YAgSe2 in P-3m1, No. 164 | HSE | B0 57 GPa
Ca2ZnAuN in P4/mmm, No. 123 | HSE | B0 65 GPa
Cu2GaBS4 in I-4 | GGA-PBEsol | B0 104 GPa
Mn4CN in Fdd2 | GGA-PBEsol | B0 219 GPa
TaNb2W3 in Amm2 | HSE | B0 251 GPa
CuGePTe in R3m, No. 160 | WC | B0 69 GPa
sodium lanthanum titanate in R3, No. 146 | r²SCAN | B0 153 GPa
hafnium monosilicide in Cmcm, No. 63 | PET-OMAD-S (machine-learned potential) | B0 142 GPa